DFT results

Nb_6 on bare β-Mo2N-type tetragonal W2N(001) (lowest heaped or upright form) was studied in DFT (PBEsol) (remark: the surface is metastable, as it has a lower form), where its shortest Nb-Nb distance within the cluster equals 2.45 Å, its shortest distance to a surface N atom equals 2.05 Å, its net Bader charge on the cluster equals 1.94 e, its net Hirshfeld spin moment on the cluster equals 0.0 μB and its adhesion energy against the free cluster frozen in this shape (positive if bound) equals 23.55 eV.